DFT results

| Formula | Symmetry | Theory | Formation energy [eV atom⁻¹] | experiment |
|---|---|---|---|---|
| Fe2(C2O4)(HPO4)2·2H2O | P-1 | r2SCAN+U+rVV10 | -1.62 | - |
| SnSb2Te3 | P-3m1 | vdW-DF-cx | -0.13 | - |
| hexagonal manganese diboride | #191 | DFT-PBEsol | -0.32 | formation enthalpy = -94.2 kJ/mol (298 K) |
| monoclinic lithium niobium oxide (LiNb2O5) | #9 | DFT-r2SCAN | -2.72 | - |